Simulation summary

Compound & Space group & Functional & Remark & Mixing energy relative to ZnGaAlS$_4$ and ZnGaAlO$_4$ in the I-4 structure [meV atom⁻¹] \\
\hline
ZnGaAlS$_2$O$_2$ & #5 & MS-PBEl & doubtful: it includes the strain energy of another functional's geometry & 71.82 \\